Calculated properties

Q: What does DFT-r2SCAN give for an O atom (neighbours Ga at 1.84 Å (which has 3 O), Zn at 1.97 Å (4 O), In at 2.07 Å (5 O); 2.83 Å from the defect) at an O vacancy (charge +1; the missing O was bonded to 1 In, 1 Ga and 1 Zn; nearest metals Ga at 1.6 Å, Zn at 2.4 Å, In at 3.3 Å, Zn at 3.3 Å and Zn at 3.4 Å) in low-density non-crystalline InGaZnO<sub>4</sub> (mass density 5.24 g/cm³) (remark: not checked against measurements; a learned potential made the glass; this form is never the stable one in HSE06)?
A: The isotropic ¹⁷O hyperfine constant a<sub>iso</sub> is -51.1 MHz, the ¹⁷O HFC tensor principal value of least magnitude is -37.8 MHz, the ¹⁷O hyperfine principal value (intermediate in magnitude) is -38.7 MHz and the oxygen-17 principal hyperfine parameter A of largest magnitude is -76.7 MHz.